{"compound": "K2AtCl", "space_group": "R-3m", "method": "r2SCAN+rVV10 shifted to the HSE06 gap", "zero-frequency electronic refractive index": 1.72, "optical dielectric constant": 2.96, "refractive index at 589 nm": 1.76, "static electronic birefringence": 0.006, "refractive-index anisotropy at 589 nm": 0.006, "Abbe's number": 26}
{"compound": "RbAgPuSe₃", "space_group": "Cmcm", "method": "r2SCAN+rVV10 shifted to the HSE06 gap", "zero-frequency electronic refractive index": 2.83, "optical dielectric constant": 8.00, "refractive index at 589 nm": 2.27, "static electronic birefringence": 0.709, "refractive-index anisotropy at 589 nm": 0.514, "direct absorption onset at α = 1 μm⁻¹ [eV]": 1.28}